| formula | symmetry | functional | result |
|---|---|---|---|
| TlHgCa2 | Fm-3m, no. 225 | r2SCAN meta-GGA | spin polarisation of the current, negative for the minority spin 0.00 %; lowest plasma frequency of any direction 6.20 eV; highest plasma frequency of any direction 6.20 eV; resistivity times mean free path 12.0 10⁻¹⁶ Ω m²; resistivity times mean free path, along the best axis 12.0 10⁻¹⁶ Ω m²; resistivity times mean free path, along the worst axis 12.0 10⁻¹⁶ Ω m² |
| MgTi4N5 | Immm | r2SCAN meta-GGA | spin polarisation of the current, negative for the minority spin 0.00 %; lowest plasma frequency of any direction 3.24 eV; highest plasma frequency of any direction 6.32 eV; resistivity times mean free path 11.4 10⁻¹⁶ Ω m²; resistivity times mean free path, along the best axis 7.6 10⁻¹⁶ Ω m²; resistivity times mean free path, along the worst axis 23.2 10⁻¹⁶ Ω m² |
| shandite-type Tl2Rh3S2 | - | r2SCAN meta-GGA | spin polarisation of the current, negative for the minority spin 0.00 %; lowest plasma frequency of any direction 2.87 eV; highest plasma frequency of any direction 3.12 eV; resistivity times mean free path 19.3 10⁻¹⁶ Ω m²; resistivity times mean free path, along the best axis 17.5 10⁻¹⁶ Ω m²; resistivity times mean free path, along the worst axis 20.4 10⁻¹⁶ Ω m² |
| Heusler SnHfPd2 | - | r2SCAN meta-GGA | spin polarisation of the current, negative for the minority spin 0.00 %; lowest plasma frequency of any direction 4.38 eV; highest plasma frequency of any direction 4.38 eV; resistivity times mean free path 15.7 10⁻¹⁶ Ω m²; resistivity times mean free path, along the best axis 15.7 10⁻¹⁶ Ω m²; resistivity times mean free path, along the worst axis 15.7 10⁻¹⁶ Ω m² |
| Ba5SbTe2I2 | C2/m, no. 12 | r²SCAN+rVV10 | spin polarisation of the current, negative for the minority spin 0.00 %; root-mean-square Fermi velocity 5.51 10⁵ m/s; lowest plasma frequency of any direction 2.18 eV; resistivity times mean free path 52.1 10⁻¹⁶ Ω m²; resistivity times mean free path, along the best axis 46.0 10⁻¹⁶ Ω m²; resistivity times mean free path, along the worst axis 58.1 10⁻¹⁶ Ω m² |
| SnHf3 | P63/mmc, no. 194 | r2SCAN meta-GGA | spin polarisation of the current, negative for the minority spin 0.00 %; lowest plasma frequency of any direction 2.86 eV; highest plasma frequency of any direction 3.75 eV; resistivity times mean free path 17.8 10⁻¹⁶ Ω m²; resistivity times mean free path, along the best axis 12.7 10⁻¹⁶ Ω m²; resistivity times mean free path, along the worst axis 22.1 10⁻¹⁶ Ω m² |
| CdI2-type HfTe2 | - | r²SCAN+D4 | spin polarisation of the current, negative for the minority spin 0.00 %; root-mean-square Fermi velocity 3.23 10⁵ m/s; plasma frequency along a 1.08 eV; plasma frequency along b 1.08 eV; plasma frequency along c 0.38 eV; lowest plasma frequency of any direction 0.38 eV |
| Sc3Sb2Se | Immm | r2SCAN meta-GGA | spin polarisation of the current, negative for the minority spin 0.00 %; lowest plasma frequency of any direction 3.53 eV; highest plasma frequency of any direction 3.81 eV; resistivity times mean free path 22.2 10⁻¹⁶ Ω m²; resistivity times mean free path, along the best axis 21.0 10⁻¹⁶ Ω m²; resistivity times mean free path, along the worst axis 23.0 10⁻¹⁶ Ω m² |
| Ta2BaKO6 | P4/mmm, no. 123 | r2SCAN meta-GGA | spin polarisation of the current, negative for the minority spin 0.00 %; lowest plasma frequency of any direction 3.70 eV; highest plasma frequency of any direction 3.85 eV; resistivity times mean free path 21.5 10⁻¹⁶ Ω m²; resistivity times mean free path, along the best axis 21.2 10⁻¹⁶ Ω m²; resistivity times mean free path, along the worst axis 22.1 10⁻¹⁶ Ω m² |
| HfGe2 | P6222 | r2SCAN meta-GGA | spin polarisation of the current, negative for the minority spin 0.00 %; lowest plasma frequency of any direction 4.99 eV; highest plasma frequency of any direction 5.42 eV; resistivity times mean free path 13.7 10⁻¹⁶ Ω m²; resistivity times mean free path, along the best axis 12.8 10⁻¹⁶ Ω m²; resistivity times mean free path, along the worst axis 15.9 10⁻¹⁶ Ω m² |
| BaTaSe3 | P63/mmc | r2SCAN meta-GGA | spin polarisation of the current, negative for the minority spin 0.00 %; lowest plasma frequency of any direction 1.49 eV; highest plasma frequency of any direction 3.36 eV; resistivity times mean free path 49.3 10⁻¹⁶ Ω m²; resistivity times mean free path, along the best axis 27.7 10⁻¹⁶ Ω m²; resistivity times mean free path, along the worst axis 80.5 10⁻¹⁶ Ω m² |
| AgTi3 | P4/nmm, no. 129 | r2SCAN meta-GGA | spin polarisation of the current, negative for the minority spin 0.00 %; lowest plasma frequency of any direction 2.83 eV; highest plasma frequency of any direction 3.93 eV; resistivity times mean free path 12.3 10⁻¹⁶ Ω m²; resistivity times mean free path, along the best axis 10.3 10⁻¹⁶ Ω m²; resistivity times mean free path, along the worst axis 20.3 10⁻¹⁶ Ω m² |
| Zr4MgN5 | I4/m, no. 87 | r2SCAN meta-GGA | spin polarisation of the current, negative for the minority spin 0.00 %; lowest plasma frequency of any direction 4.86 eV; highest plasma frequency of any direction 7.19 eV; resistivity times mean free path 13.1 10⁻¹⁶ Ω m²; resistivity times mean free path, along the best axis 8.5 10⁻¹⁶ Ω m²; resistivity times mean free path, along the worst axis 18.0 10⁻¹⁶ Ω m² |
| Bi2Ga2Sc5 | Cmce, no. 64 | r²SCAN+rVV10 | spin polarisation of the current, negative for the minority spin 57 %; root-mean-square Fermi velocity 1.64 10⁵ m/s; lowest plasma frequency of any direction 0.66 eV; resistivity times mean free path 80.4 10⁻¹⁶ Ω m²; resistivity times mean free path, along the best axis 55.6 10⁻¹⁶ Ω m²; resistivity times mean free path, along the worst axis 183.3 10⁻¹⁶ Ω m² |
| Al2YSi2 | P-3m1, no. 164 | r2SCAN meta-GGA | spin polarisation of the current, negative for the minority spin 0.00 %; lowest plasma frequency of any direction 1.68 eV; highest plasma frequency of any direction 5.73 eV; resistivity times mean free path 17.6 10⁻¹⁶ Ω m²; resistivity times mean free path, along the best axis 12.4 10⁻¹⁶ Ω m²; resistivity times mean free path, along the worst axis 105.3 10⁻¹⁶ Ω m² |
| Zr4GeSb7 | Pm, no. 6 | r2SCAN meta-GGA | spin polarisation of the current, negative for the minority spin 0.00 %; lowest plasma frequency of any direction 1.07 eV; highest plasma frequency of any direction 3.26 eV; resistivity times mean free path 37.7 10⁻¹⁶ Ω m²; resistivity times mean free path, along the best axis 23.4 10⁻¹⁶ Ω m²; resistivity times mean free path, along the worst axis 164.8 10⁻¹⁶ Ω m² |